Simulation summary

r2SCAN molecular dynamics run on rearranged form of bare monoclinic HfO2(001), then modified (O replaced by 2 Br: 0.9 per nm²), recoil ejection of HfBr from the surface, kick along the outward normal to the group HfBr as a whole with ligands that it shared with its neighbours, which has 4 Hf-O and 1 Hf-Br bonds to the surface and whose Hf lies 1.93 Å below the highest atom, 1.06 nm² cell at 0 K, one trajectory after a recoil of 22.05 eV, the departing fragment being the kicked atoms with any ligands that hung on them, less any that have broken away finished: magnetic moment within the departing fragment's atomic spheres at 118.91 fs = 0.00 μ_B, magnetic moment within the departing fragment's atomic spheres at 142.34 fs = 0.00 μ_B, magnetic moment within the departing fragment's atomic spheres at 175.34 fs = 0.00 μ_B, magnetic moment within the departing fragment's atomic spheres at 211.34 fs = 0.00 μ_B, magnetic moment within the departing fragment's atomic spheres at 250.34 fs = 0.03 μ_B